Computed values

r2SCAN molecular dynamics gives the recoil ejection of AlF from the surface of AlN(0001), with NH2 on three in four of the top Al atoms and NH3 on the rest, then modified (NH2 replaced by F: 1.0 per nm²) (AlF with 3 Al-N bonds to the surface given a translational kick straight out along the normal, its Al starting 2.52 Å under the highest atom, in a 1.00 nm² cell at 0 K) (remark: not checked against measurements; may be off, as the trajectory didn't conserve energy well) an estimated outward kinetic energy of the ejected AlF(NH2)2 after a recoil of 15.69 eV of 0.87 eV.